We ran r2SCAN+rVV10 on the (100) surface of SiO2 [I-42d] and found that its surface formation energy is 1.48 J/m^2. In the lab, SiO2 (phase not stated) shows a mean surface energy of 0.287 J/m².
When the (10-14) surface of Ni2O3 [R-3c] is calculated with r²SCAN, the surface formation energy is 1.49 J/m^2.
When the (110) surface of beta-Mo2ZrO8 is calculated with r²SCAN, the surface formation energy is 0.56 J/m^2.
We ran r²SCAN on the (102) surface of Cd7Be8MgGe16P32 [I-4, no. 82] and found that its surface formation energy is 0.87 J/m^2.
We ran r2SCAN+rVV10 on the (011) surface of PtZr3C [Cmcm, no. 63] and found that its surface formation energy is 2.11 J/m^2.
When the (001) surface of Th2Ge [I4/mcm, no. 140] is calculated with r²SCAN, the surface formation energy is 1.34 J/m^2.
We ran r²SCAN on the (100) surface of Ru2Ta [Pnma, no. 62] and found that its surface formation energy is 3.00 J/m^2.
We ran r2SCAN+rVV10 on the (001) surface of Pt5Ni4 [I4/mmm, no. 139] and found that its surface formation energy is 2.20 J/m^2.
We ran r2SCAN+rVV10 on the (001) surface of In16Cd7HfGe8As32 [I-42m, no. 121] and found that its surface formation energy is 0.81 J/m^2.
We ran r²SCAN on the (10-10) surface of Ir3MnDy2 [P63/mmc, no. 194] and found that its surface formation energy is 2.04 J/m^2.
We ran r2SCAN+rVV10 on the (100) surface of PdMnTe4 [C2/m, no. 12] and found that its surface formation energy is 0.28 J/m^2.
When the (110) surface of ZnBeGe2As4 [I-4, no. 82] is calculated with r²SCAN (remark: perhaps lowered by a distortion), the surface formation energy is 0.90 J/m^2.
We ran r²SCAN on the (112) surface of AlCu3S4 [I-42m, no. 121] and found that its surface formation energy is 0.63 J/m^2.
When the (210) surface of Zr4Os2N [Fd-3m] is calculated with r²SCAN, the surface formation energy is 2.36 J/m^2.
We ran r2SCAN+rVV10 on the (01-12) surface of Li3Sc5Te8 [R-3m] and found that its surface formation energy is 0.49 J/m^2.
When the (001) surface of PdCa3N [Pnma, no. 62] is calculated with r²SCAN, the surface formation energy is 0.78 J/m^2.